First-principles data

formula & symmetry & functional & remark & result \\
\hline
triclinic O₅Pb₃Ti & P1 & DFT (r2SCAN) & - & volume 18.8 Å³ per atom \\
hexagonal AuIn₃Pd₅ (101̄0) & P6₃/mcm & DFT (r2SCAN) & on the Pd side of (10−10), O next to In, H to Pd & barrier to splitting adsorbed H2O in r2SCAN 0.97 eV; barrier to splitting gaseous H2O in r2SCAN 0.60 eV; transition-state energy for splitting H2O in r2SCAN 0.596 eV \\